First-principles data

Q: What does DFT (r2SCAN) give for BaMg2RhZn [P4/mmm]?
A: The states at the Fermi level per eV per atom of its element (Ba 5d) is 1.19, the states at the Fermi level per eV per atom of its element (Rh 4d) is 0.19 and the states at the Fermi level per eV per atom of its element (Zn 3d) is 0.008.

Task: estimate the r2SCAN+rVV10 result for CsTlPdBr4 [Pmmm].
Answer: band centre from the valence band top (filled shells, Pd 4d) -1.55 eV, electrons per atom (filled shells, Br 4p) 5.4 and band centre from the valence band top (filled shells, Br 4p) -1.95 eV